First-principles data

amorphous InGaZnO4 (cooled at 270 K/ps), Zn atom (bonded to 4 O at 1.95 to 2.02 Å), defect-free, quenched sample 7 by r2SCAN with semicore states (remark: such values missed their lab check; a learned potential made the glass) => ⁶⁷Zn NMR quadrupolar coupling parameter C_Q 11.2 MHz
amorphous In-Ga-Zn oxide (In:Ga:Zn = 1:1:4), Zn atom (bonded to 4 O; 3.45 Å from the defect) at an O vacancy (charge 0; the missing O was bonded to 1 Ga and 3 Zn; nearest metals Zn at 1.5 Å, Ga at 1.6 Å, Zn at 2.2 Å, Zn at 2.6 Å and Zn at 2.8 Å) by HSE06 on r2SCAN geometries (remark: such values missed their lab check; a learned potential made the glass; includes a lasting rearrangement of the glass) => ⁶⁷Zn NMR quadrupolar coupling parameter C_Q 15.3 MHz
amorphous indium gallium zinc oxide with an atomic ratio of In:Ga:Zn = 1:1:2, Zn atom (bonded to 4 O; 3.77 Å from the defect) at an O vacancy holding two H (charge +2; as one H on metal and a hydroxyl; the missing O was bonded to 2 In and 2 Zn; nearest metals In at 2.0 Å, Zn at 2.5 Å, In at 2.8 Å, Zn at 3.1 Å and Zn at 3.5 Å) by LAK on r2SCAN geometries (remark: such values missed their lab check; a learned potential made the glass) => ⁶⁷Zn NMR quadrupolar coupling parameter C_Q -18.9 MHz
non-crystalline In-Zn oxide of metal composition In:Zn = 1:3, Zn atom (with a share of the trapped electrons; neighbours O at 1.95 and 1.96 Å; nearest metal In at 2.72 Å; 1.53 Å from the defect) at an O vacancy holding one H (charge -1; as H on metal; the missing O was bonded to 1 In and 3 Zn; nearest metals Zn at 1.5 Å, Zn at 2.0 Å, Zn at 2.1 Å, In at 2.1 Å and In at 3.5 Å) by DFT-r2SCAN (remark: such values missed their lab check; a learned potential made the glass; it may ionize in a larger cell; metals trap two of the electrons, and in HSE06 such forms are almost never as stable as charge +1) => ⁶⁷Zn NMR quadrupolar coupling parameter C_Q 41.2 MHz, EFG asymmetry parameter η 0.21